Simulation summary

| Formula | System | Method | Remark | O share of the CB edge [%] | Ec(minority spin) − Ec(majority spin) [eV] |
|---|---|---|---|---|---|
| AlSb (F-43m) with O on 1.56% of the Sb sites (2.7×10²⁰ cm⁻³) | periodic array of neutral dopants, at the undoped r2SCAN+rVV10 lattice, site symmetry 3m, no spin-orbit coupling | TASK on r2SCAN geometries | not checked against measurements | 0.3 | 0.030 |